DFT results

Crystal; Space group; Theory; Remark; Mixing enthalpy with respect to C2/m BaAgI3 and C2/m BaAgBr3 [meV atom⁻¹]
ordered BaAgI0.5Br2.5; Cm; HSE06; doubtful: it includes the strain energy of another functional's geometry; 6.650